formula  symmetry  system  theory  remark  result
RuRh4Al5 intermetallic  P4/mmm, tetragonal  (110) surface, d_slab = 8.4 Å  BEEF-vdW  -  density of states N(E) averaged over approximately E_F ± 0.2 eV 0.529 states/eV per atom
NbIr intermetallic  -  (001)-oriented film, thickness ≈ 10 Å, Ta substituted for the outermost Nb  vdW-DF  -  density of states N(E) averaged over approximately E_F ± 0.2 eV 0.793 states/eV per atom
FeRh2Ge (iron rhodium germanide)  I4/mmm, tetragonal  -  WC  -  density of states N(E) averaged over approximately E_F ± 0.2 eV 0.717 states/eV per atom; ⟨v_F⟩ 3.184 10⁵ m/s; spin polarisation near the Fermi level -56.32 %; maximum local spin moment 2.996 Bohr magnetons
ZrPd2In intermetallic  -  (110)-oriented film, around 7 Å in thickness  DFT (r2SCAN)  -  density of states N(E) averaged over approximately E_F ± 0.2 eV 0.706 states/eV per atom
Ta5W intermetallic  P4/mmm, tetragonal  (110) surface, d_slab = 9.2 Å  r²SCAN+SOC  doubtful  density of states N(E) averaged over approximately E_F ± 0.2 eV 0.951 states/eV per atom
TiPSe (001) surface  Immm, orthorhombic  d_slab = 12.0 Å  DFT-PBEsol  -  density of states N(E) averaged over approximately E_F ± 0.2 eV 0.449 states/eV per atom
CaMg5Ag2 intermetallic  Immm, orthorhombic  (100) surface, d_slab = 5.4 Å  rMS-RPBEl  doubtful  density of states N(E) averaged over approximately E_F ± 0.2 eV 0.461 states/eV per atom
MnFe2Ni intermetallic  R-3m, rhombohedral  (11-20) surface, d_slab = 6.1 Å  DFT-PBEsol  doubtful  density of states N(E) averaged over approximately E_F ± 0.2 eV 1.191 states/eV per atom; spin polarisation near the Fermi level -25.03 %; maximum local spin moment 3.199 Bohr magnetons
Mg3PtAu2  P4/mmm  (110) surface, 4.5 Å film  r²SCAN+SOC  doubtful  density of states N(E) averaged over approximately E_F ± 0.2 eV 0.483 states/eV per atom
LaCuRhGe2  I-4m2  (100) surface, 8.4 Å film  HSE03  -  density of states N(E) averaged over approximately E_F ± 0.2 eV 0.450 states/eV per atom
Sc4HfNi5  P4/mmm  (101) surface, 9.2 Å film  DFT (r2SCAN)  -  density of states N(E) averaged over approximately E_F ± 0.2 eV 0.678 states/eV per atom
Ru2CoAl2 intermetallic  I4/mmm, tetragonal  -  hybrid DFT (HSE06)  -  density of states N(E) averaged over approximately E_F ± 0.2 eV 0.158 states/eV per atom; spin polarisation near the Fermi level 63.58 %; maximum local spin moment 2.466 Bohr magnetons
Nb2Se3 (niobium selenide)  P3m1, trigonal  atomically thin sheet, 3 monolayers  rMS-RPBEl  -  density of states N(E) averaged over approximately E_F ± 0.2 eV 0.466 states/eV per atom
Pd3Au2In2Sn intermetallic  R3m, rhombohedral  -  DFT-PBEsol  -  density of states N(E) averaged over approximately E_F ± 0.2 eV 0.361 states/eV per atom
PtPd5  C2/m  (100) surface, 4.5 Å film  r²SCAN+SOC  -  density of states N(E) averaged over approximately E_F ± 0.2 eV 1.951 states/eV per atom
YSc5S6 (yttrium scandium sulfide)  C2/m, monoclinic  (010) surface, d_slab = 5.5 Å  DFT (r2SCAN)  -  density of states N(E) averaged over approximately E_F ± 0.2 eV 0.474 states/eV per atom